First-principles data

NiIrPS3 (Pmn2_1) was studied in r2SCAN+rVV10, where its maximum atomic magnetic moment μ_max equals 1.31 μB, its saturation magnetization equals 0.00 T and its energy gain of the FM state over the most stable alternative spin configuration equals -40.9 meV per magnetic atom. Hf2NbO6Br (Cmcm) was studied in r2SCAN+rVV10, where its net spin moment equals 0.0 Bohr magnetons per atom. TlBiF6 (R-3) was studied in DFT (r2SCAN), where its heat of formation equals -2.1 eV per atom. Sr2CuAlO4 (Fmm2) was studied in hybrid DFT (HSE06), where its computed minimum direct band gap equals 4.05 eV. NaAgF3 (C2/c) was studied in DFT (r2SCAN), where its net spin moment equals 0.0 Bohr magnetons per atom. Within DD-r2SCANH with spin-orbit coupling, K2LaClF4 (P4/mmm) is found to have a difference between the lowest direct and fundamental band gaps (E_dir − E_g) in DD-r2SCANH of 0.00 eV. B1 titanium carbide was studied in DFT (PBE), where its modulus of rigidity equals 180 GPa and its Young's modulus of elasticity equals 435 GPa. Experimentally, TiC (Fm-3m) has a shear modulus of 193.1 GPa and a Young's modulus of 451 GPa (fcc). KInSn2 (P2_12_12_1) was studied in DFT (r2SCAN), where its V/N equals 32 Å^3/atom. NaBi2FeS5 (Cccm) was studied in DFT (r2SCAN), where its computed energy gap equals 0.2 eV. Within DFT (r2SCAN), LiZn2InSe4 (Pc) is found to have a computed minimum direct band gap of 1.83 eV. TlAgHgTeSe (Cmc2_1) was studied in r2SCAN+rVV10, where its theoretical density equals 8.15 g/cm^3, its energy above the convex hull of competing phases equals 22 meV/atom and its E_coh equals 2.52 eV per atom. Within DFT (r2SCAN), Cr3AlB2 (Pmm2) (nonmagnetic calculation) is found to have a heat of formation of -0.2 eV per atom.